Calculated properties

| Formula | System | Theory | Remark | Electron affinity [eV] | measured |
|---|---|---|---|---|---|
| corundum-type In2O3 (0001) surface | 7.3 Å thick | DFT-PBE | - | 5.26 | In2O3 (Ia-3): electron affinity 4.5 eV |
| Ga2TeSe | sheet | DFT-r2SCAN | doubtful | 3.93 | - |